Computed values

We ran GGA-PBEsol on Cu2Al2S2TeSe (P1) (remark: doubtful) and found that its static εr is 10.3. We ran vdW-DF3-opt2 on PtCuAgSb (F-43m) and found that its density of states N(E) averaged over approximately EF ± 0.2 eV is 0.274 states/eV per atom and its ⟨vF⟩ is 7.468 10⁵ m/s. We ran r²SCAN on KMg4Sb3 (R-3m) ((0001) biaxial strain, ε = +3%) (remark: without LO-TO splitting) and found that its highest optical phonon frequency at Γ is 306 cm-1. We ran GGA-PBEsol on Cs2ThI2Br4 (C2/m) and found that its formation energy is -1.86 eV per atom. When Zn4Cd2Te5Se (Cm) is calculated with Stillinger-Weber (force field), the Hill shear modulus is 22.48 GPa, the Young's modulus E in the Hill approximation is 59.08 GPa, the maximum phonon frequency at Γ (simulation cell) is 292.1 cm-1, the mixing energy relative to Cd6Te5Se and Zn6Te5Se in the Cm structure is 8.305 meV atom⁻¹, the ν (Hill average) is 0.314 and the polycrystalline longitudinal elastic wave velocity vl is 3.807 km/s. When NaAgTe (F-43m) is calculated with SevenNet-0 (machine-learned potential), the polycrystalline longitudinal elastic wave velocity vl is 2.948 km/s, the transverse acoustic velocity vT in polycrystalline form is 1.392 km/s and the Debye temperature from elastic constants is 154.0 K. We ran r2SCAN+D3(BJ)+SOC on ScZrCu2Ga2 (P-6m2) and found that its cell volume per atom is 16.2 Å³/atom. When Rb2NaScCl6 (Fm-3m) (lattice parameters set to Rb2NaAlCl6 values) is calculated with HSE, the calculated electronic band gap is 5.61 eV. We ran r²SCAN on Hg3S2Se (R3m) and found that its cell volume per atom is 27.2 Å³/atom. When Sn6Si3Ge (R3m) is calculated with r2SCANh, the cell volume per atom is 28.8 Å³/atom. When YBiV2O8 (I-4m2) is calculated with r²SCAN, the transverse acoustic velocity vT in polycrystalline form is 2.919 km/s and the Debye temperature from elastic constants is 406.6 K. We ran LDA on Pb2AlTaO6 (Fm-3m) and found that its cell volume per atom is 11.7 Å³/atom.